{"compound": "ScBaSiF", "space_group": "P4/nmm", "method": "DFT (PBEsol)", "wavenumber of the lowest-lying optical phonon at the Brillouin zone centre (negative if imaginary) [cm^-1]": 64.56}